{"compound": "bare (0001) face of ruthenium", "system": "HfCl4 adsorbed on a full inhibitor layer of trimethylamine (bound by NMe3 → C3H8N* + ½ H2; 3.2 per nm²), less one molecule per cell,, 1.57 nm² supercell", "method": "rev-vdW-DF2//r2SCAN+rVV10", "remark": "not checked against measurements", "non-dissociative adsorption energy (negative if bound) [eV]": -1.97}
{"compound": "bare (110) face of tungsten", "system": "bis(diethylamino)silane adsorbed on a full inhibitor layer of aniline (bound by aniline → C6H6N* + ½ H2; 2.0 per nm²), less one molecule per cell,, 1.48 nm² supercell", "method": "optB88-vdW//r2SCAN+rVV10", "remark": "not checked against measurements", "non-dissociative adsorption energy (negative if bound) [eV]": -3.61}
{"compound": "amorphous Al₂O₃ surface with an OH density of 7.2 nm⁻²", "system": "AsH3 adsorbed, 1.11 nm² supercell", "method": "optB88-vdW//r2SCAN+rVV10", "remark": "not checked against measurements; one patch of a glass that a learned potential made; the slab has a lower form", "non-dissociative adsorption energy (negative if bound) [eV]": -0.42}
{"compound": "bare (111) face of copper", "system": "tetrakis(tert-butoxo)hafnium adsorbed on a full inhibitor layer of acetylacetone (enol) (bound by Hacac → C5H7O2* + ½ H2; 2.7 per nm²), less one molecule per cell,, 1.48 nm² supercell", "method": "r2SCAN+rVV10", "remark": "not checked against measurements; the inhibitors move aside, over an unknown barrier", "non-dissociative adsorption energy (negative if bound) [eV]": -1.06}
{"compound": "amorphous TiO2 with 4.1 OH per nm²", "system": "MoO2Cl2 adsorbed on a full inhibitor layer of butanethiol (bound by BuSH + OH* → C4H9S* + H2O; 2.7 per nm²), less one molecule per cell,, 1.46 nm² cell", "method": "rev-vdW-DF2//r2SCAN+rVV10", "remark": "not checked against measurements; includes a rearrangement of the surface; one patch of a glass that a learned potential made", "non-dissociative adsorption energy (negative if bound) [eV]": -1.26}
{"compound": "amorphous SiO₂ surface with an OH density of 4.1 nm⁻²", "system": "tris(dimethylamino)silane adsorbed, 1.45 nm² supercell", "method": "HSE06-D3(BJ)//r2SCAN+rVV10", "remark": "not checked against measurements; one patch of a glass that a learned potential made; the slab has a lower form", "non-dissociative adsorption energy (negative if bound) [eV]": -1.34}
{"compound": "clean TiN(100)", "system": "1-hexyne adsorbed, 1.16 nm² supercell", "method": "rev-vdW-DF2//r2SCAN+rVV10", "remark": "not checked against measurements", "non-dissociative adsorption energy (negative if bound) [eV]": -0.79}
{"compound": "a-MoO₃ surface (4.1 OH nm⁻²) representing the native oxide of molybdenum", "system": "tetraisopropoxohafnium adsorbed, 1.46 nm² supercell", "method": "HSE06-D3(BJ)//r2SCAN+rVV10", "remark": "not checked against measurements; includes a rearrangement of the surface; one patch of a glass that a learned potential made", "non-dissociative adsorption energy (negative if bound) [eV]": -1.85}
{"compound": "bare (110) face of molybdenum", "system": "tetrakis(ethylmethylamido)hafnium adsorbed, 1.12 nm² supercell", "method": "r2SCAN+rVV10", "remark": "crowded by its periodic images", "non-dissociative adsorption energy (negative if bound) [eV]": -3.63}
{"compound": "amorphous Si₃N₄ with 4.3 NH₂ and 4.3 NH per 100 Å² of surface", "system": "butylamine adsorbed, 1.16 nm² supercell", "method": "optB88-vdW//r2SCAN+rVV10", "remark": "not checked against measurements; one patch of a glass that a learned potential made; the slab has a lower form", "non-dissociative adsorption energy (negative if bound) [eV]": -0.95}
{"compound": "amorphous WO₃, OH coverage 4.1 nm⁻² (native WOx model)", "system": "HfCl4 adsorbed, 1.46 nm² supercell", "method": "rev-vdW-DF2//r2SCAN+rVV10", "remark": "not checked against measurements; one patch of a glass that a learned potential made", "non-dissociative adsorption energy (negative if bound) [eV]": -1.02}
{"compound": "amorphous HfO2 with 6.7 OH per nm²", "system": "H2 adsorbed on a full inhibitor layer of acetylacetone (enol) (bound by Hacac + OH* → C5H7O2* + H2O; 3.3 per nm²), 1.19 nm² cell", "method": "r2SCAN+rVV10", "remark": "this method missed its lab check on layers' densities and losses; one patch of a glass that a learned potential made", "non-dissociative adsorption energy (negative if bound) [eV]": -0.15}